Computed values

| compound | symmetry | case | method | remark | result |
|---|---|---|---|---|---|
| an extra Tl atom in fluorosilicate glass (SiOF) with 7% F | - | Fermi level at mid-gap | DD-PBE0 on r2SCAN geometries | not checked against measurements; the glass is a bond-switching model | minimum-energy charge state q 1 e |
| interstitial Ru in amorphous Y2O3 | - | EF at midgap | PBEsol on r2SCAN geometries | not checked against measurements; a learned potential made the glass | minimum-energy charge state q 2 e |
| GaN | P6_3mc, No. 186 | titanium on the gallium sublattice at a threading mixed dislocation with b = 1/3⟨11-23⟩, b = 1/3⟨11-23⟩, line direction [0001], slip plane (1-100), lowest-energy core found, one defect every 10.4 Å along the line | HSE06 on r2SCAN geometries | not checked against measurements | lowest-formation-energy charge state in the dislocation core, EF at midgap 1 e; lowest-formation-energy charge state in the bulk crystal, EF at midgap 1 e; (+1/-1) transition level above the bulk valence band maximum for the defect at the dislocation core 2.40 eV; bulk defect level (+1/0) above Ev 2.94 eV |
| an extra Mo atom in amorphous As2Se3 | - | Fermi level at mid-gap | r²SCAN | this method missed its lab check; a learned potential made the glass; no lower charge was tried; the guest binds to a flaw of the glass in some cells | minimum-energy charge state q 0.00 e |
| interstitial Ni in amorphous Ta3N5 | - | EF at midgap | DD-PBE0 on r2SCAN geometries | not checked against measurements; a learned potential made the glass | minimum-energy charge state q 2 e |
| interstitial W in amorphous Si4O5N2 | - | EF at midgap | r²SCAN | not checked against measurements; a learned potential made the glass; no lower charge was tried | minimum-energy charge state q 0.00 e |
| interstitial Ga in amorphous ZrO2 | - | EF at midgap | HSE06 on r2SCAN geometries | not checked against measurements; a learned potential made the glass | minimum-energy charge state q 3 e |
| GaAs | F-43m | P on As's site at the Ga core of the perfect 60° dislocation, Burgers vector 1/2⟨110⟩, line along ⟨110⟩, glide plane (111), core structure: glide set, with a 5/7 ring and a single period, one defect per 16.0 Å of line | HSE06 on r2SCAN geometries | not checked against measurements | lowest-formation-energy charge state in the dislocation core, EF at midgap 0.00 e; lowest-formation-energy charge state in the bulk crystal, EF at midgap 0.00 e |
| SiC | P6_3mc, No. 186 | sodium interstitial at the 90-degree Si-core basal-plane Shockley partial, 4H polytype, Burgers vector 1/3⟨1-100⟩, line along ⟨11-20⟩, glide plane (0001), core structure: glide set, with the single-period reconstruction, one defect per 12.3 Å of line | HSE06 on r2SCAN geometries | not checked against measurements | lowest-formation-energy charge state in the dislocation core, EF at midgap 1 e; lowest-formation-energy charge state in the bulk crystal, EF at midgap 1 e; (+1/0) transition level above the bulk valence band maximum for the defect at the dislocation core 2.53 eV |
| Si | Fd-3m, No. 227 | Ir_Si at the extrinsic Frank partial, Burgers vector 1/3⟨111⟩, line along ⟨110⟩, fault plane (111), core structure: 5/7 ring, with every atom fourfold, one defect per 15.4 Å of line | HSE06 on r2SCAN geometries | not checked against measurements | lowest-formation-energy charge state in the dislocation core, EF at midgap -1 e; lowest-formation-energy charge state in the bulk crystal, EF at midgap 1 e; (+1/0) transition level above the bulk valence band maximum for the defect at the dislocation core 0.44 eV; (0/-1) transition level above the bulk valence band maximum for the defect at the dislocation core 0.51 eV; bulk defect level (+1/0) above Ev 0.61 eV; bulk defect level (0/-1) above Ev 0.93 eV |
| an extra Y atom in amorphous LaAlO3 | - | Fermi level at mid-gap | DD-PBE0 on r2SCAN geometries | not checked against measurements; a learned potential made the glass | minimum-energy charge state q 3 e |
| amorphous SiOCN with 11% H and one added Ni atom | - | EF at midgap | PBEsol on r2SCAN geometries | not checked against measurements; the glass is a bond-switching model | minimum-energy charge state q 0.00 e |